Simulation summary

r2SCAN+rVV10 predicts that an inhibitor layer of trimethoxy(propyl)silane (bound by Si(nPr)(OMe)3 → SiC5H13O2* + CH2O* + ½ H2) on clean W(110) (1.48 nm² cell, 0.7 molecules per nm²) has a mean length of the Si-W bonds to the surface of 2.49 Å, a mean length of the O-W bonds to the surface of 2.19 Å, a mean Bader charge of a molecule's largest adsorbed fragment of -0.38 e and a change in the cell's dipole moment from the uninhibited surface (positive if its positive end points outward) of 0.96 e Å.